First-principles data

HISS predicts that KYSSe (space group R3m) has a wavenumber of the lowest-lying optical phonon at the Brillouin zone centre (negative if imaginary) of 102.2 cm⁻¹.

HSE06+D3(BJ) predicts that TaSe2 (space group R-3m) (+3.38% shear strain between [1-100] and [11-20]) has a wavenumber of the lowest-lying optical phonon at the Brillouin zone centre (negative if imaginary) of 156.0 cm⁻¹.

hybrid DFT (HSE06) predicts that orthorhombic Hg1 Se1 Te3 Zn3 (space group Pmm2) (applied [100]–[010] shear of +1.12%) has a wavenumber of the lowest-lying optical phonon at the Brillouin zone centre (negative if imaginary) of 30.79 cm⁻¹.

DFT (r2SCAN) gives Sc5In3N8 (space group Immm) a wavenumber of the lowest-lying optical phonon at the Brillouin zone centre (negative if imaginary) of 119.3 cm⁻¹, a mean κ_lat (T = 300 K) of 13.76 W m-1 K-1 and an isotropic average of the lattice thermal conductivity tensor at 300 K in the absence of isotopic disorder of 13.77 W m-1 K-1.

DFT (PBEsol) gives rhombohedral Ag5 F1 H4 (space group R-3m) a wavenumber of the lowest-lying optical phonon at the Brillouin zone centre (negative if imaginary) of -391.2 cm⁻¹.

PET-OMAD-S (machine-learned potential) predicts that cubic Pt3 Rh1 (space group Pm-3m) has a wavenumber of the lowest-lying optical phonon at the Brillouin zone centre (negative if imaginary) of 134.5 cm⁻¹.

PET-OMat-S (machine-learned potential) gives monoclinic Bi1 Ga1 Ge2 Te5 (space group Cm) (constrained to the Ge2BiSbTe5 lattice) a wavenumber of the lowest-lying optical phonon at the Brillouin zone centre (negative if imaginary) of -92.97 cm⁻¹.

DFT (r2SCAN) predicts that LaLuAg2Cu2Zn6 (space group Imm2) (+1.6% biaxial strain in the (010) plane, other dimensions held) has a wavenumber of the lowest-lying optical phonon at the Brillouin zone centre (negative if imaginary) of 48.17 cm⁻¹.

DFT (PBEsol) gives trigonal Al8 Ca3 La1 (space group P3m1) a wavenumber of the lowest-lying optical phonon at the Brillouin zone centre (negative if imaginary) of 106.0 cm⁻¹, a basal-plane resistivity due to electron-phonon scattering at 300 K of 32.60 μΩ·cm, a phonon-limited resistivity along the c axis at 300 K of 33.19 μΩ·cm, an e-ph coupling constant of 0.394 and an electron mean free path at 300 K of 6.176 nm.

DFT (PBEsol) gives Mg2SSe (space group I41/amd) (at 2 GPa) a wavenumber of the lowest-lying optical phonon at the Brillouin zone centre (negative if imaginary) of 91.06 cm⁻¹.

MACE-MPA-0 (machine-learned potential) gives orthorhombic Ir1 Si1 Y2 (space group Amm2) a wavenumber of the lowest-lying optical phonon at the Brillouin zone centre (negative if imaginary) of 96.58 cm⁻¹.

PET-OMAD-S (machine-learned potential) gives rhombohedral Cs1 Rb1 S1 (space group R-3m) a wavenumber of the lowest-lying optical phonon at the Brillouin zone centre (negative if imaginary) of 40.09 cm⁻¹, a mean κ_lat (T = 300 K) of 1.215 W m-1 K-1, a lattice thermal conductivity perpendicular to the c axis at 300 K of 1.222 W m-1 K-1, a c-axis lattice thermal conductivity at 300 K of 1.202 W m-1 K-1 and an isotropic average of the lattice thermal conductivity tensor at 300 K in the absence of isotopic disorder of 1.216 W m-1 K-1.

hybrid DFT (HSE06) gives orthorhombic Cu1 Ni1 Ru1 Ta1 (space group Pmmm) a wavenumber of the lowest-lying optical phonon at the Brillouin zone centre (negative if imaginary) of 130.6 cm⁻¹.

DFT (PBEsol) predicts that tetragonal Al2 As2 Ga1 P1 (space group I-4m2) ([001] axis strained uniaxially by +2%) has a wavenumber of the lowest-lying optical phonon at the Brillouin zone centre (negative if imaginary) of 78.90 cm⁻¹, a mean κ_lat (T = 300 K) of 28.10 W m-1 K-1, a lattice thermal conductivity perpendicular to the c axis at 300 K of 30.87 W m-1 K-1 and an isotropic average of the lattice thermal conductivity tensor at 300 K in the absence of isotopic disorder of 28.49 W m-1 K-1.

PET-MAD-S 1.6+D3(BJ) (machine-learned potential) gives orthorhombic Al4 As4 In1 Sb1 (space group Imm2) a wavenumber of the lowest-lying optical phonon at the Brillouin zone centre (negative if imaginary) of 52.90 cm⁻¹, a mean κ_lat (T = 300 K) of 23.64 W m-1 K-1 and an isotropic average of the lattice thermal conductivity tensor at 300 K in the absence of isotopic disorder of 23.77 W m-1 K-1.

DFT (PBEsol) gives rhombohedral Ag2 Cs1 F6 Rh1 (space group R-3) (+1.6% [11-20] uniaxial strain, lateral dimensions fixed) a wavenumber of the lowest-lying optical phonon at the Brillouin zone centre (negative if imaginary) of 38.98 cm⁻¹, a one-third of the trace of the high-frequency dielectric tensor of 3.269 and a long-wavelength index of refraction (isotropic average) of 1.808.

DFT (PBEsol) gives hexagonal Ca1 Cu4 Pt1 (space group P-6m2) a wavenumber of the lowest-lying optical phonon at the Brillouin zone centre (negative if imaginary) of 99.28 cm⁻¹, a basal-plane resistivity due to electron-phonon scattering at 300 K of 8.470 μΩ·cm, a phonon-limited resistivity along the c axis at 300 K of 7.085 μΩ·cm, an e-ph coupling constant of 0.172 and an electron mean free path at 300 K of 19.67 nm.

MACE-MPA-0 (machine-learned potential) gives trigonal As1 Ga3 N3 Sb1 (space group P3m1) (constrained to the Ga3AlN3As lattice) a wavenumber of the lowest-lying optical phonon at the Brillouin zone centre (negative if imaginary) of -39.79 cm⁻¹.

DFT (r2SCAN) gives hexagonal N1 Si3 (space group P6_322) a wavenumber of the lowest-lying optical phonon at the Brillouin zone centre (negative if imaginary) of -503.6 cm⁻¹.

PET-MAD-S 1.6 (machine-learned potential) gives Ga3SbNAs3 (space group Amm2) (on the lattice of Ga3AlNAs3) a wavenumber of the lowest-lying optical phonon at the Brillouin zone centre (negative if imaginary) of 22.36 cm⁻¹.

DFT (r2SCAN) gives cubic Cl6 Cs2 Ge1 Hg1 (space group Fm-3m) a wavenumber of the lowest-lying optical phonon at the Brillouin zone centre (negative if imaginary) of 41.08 cm⁻¹.

DFT (r2SCAN) gives orthorhombic Nb5 Pt2 Ta3 (space group Amm2) (applied [010]–[100] shear of +2.4%) a wavenumber of the lowest-lying optical phonon at the Brillouin zone centre (negative if imaginary) of 50.96 cm⁻¹.

DFT (PBEsol) gives hexagonal C2 S1 Si1 Zr4 (space group P-6m2) a wavenumber of the lowest-lying optical phonon at the Brillouin zone centre (negative if imaginary) of 95.86 cm⁻¹.

PET-OMAD-S (machine-learned potential) gives Y2HfTi3Ir4 (space group C222) a wavenumber of the lowest-lying optical phonon at the Brillouin zone centre (negative if imaginary) of 59.02 cm⁻¹.